r2SCAN+U predicts that Cu2MnTiO6 in P21/m has a maximum local magnetic moment of 2.67 μ_B, a net magnetization of 0.00 T and an energy advantage of parallel spin alignment over the best alternative arrangement of -16 meV per magnetic atom.

r2SCAN+rVV10 predicts that In2Sn2O5 in P-4m2 has an E_form of -1.55 eV per atom.

r2SCAN predicts that CoFeO₃ in R3̄ has an atomic volume of 9.3 Å³/atom.

r2SCAN gives Sr₃Al₂P₄ in C2/c an E_form of -1.19 eV per atom.